DFT-HSE06 predicts that a Ga vacancy near the interface of pseudomorphic Al0.25Ga0.75N on GaN(0001) (6.1 Å into the Al0.25Ga0.75N from interface 2, the N face, (000-1), of GaN against Al0.25Ga0.75N, at a site bonded to 4 N) (remark: one site in one model; this method missed its lab check) has a transition level above valence band of GaN (0/-1) of 1.32 eV, a transition level below conduction band of GaN (0/-1) of 1.89 eV, a transition level above valence band of Al0.25Ga0.75N (0/-1) of 1.58 eV, a transition level below conduction band of Al0.25Ga0.75N (0/-1) of 2.13 eV, a transition level above valence band of GaN (-1/-2) of 1.67 eV and a transition level below conduction band of GaN (-1/-2) of 1.55 eV.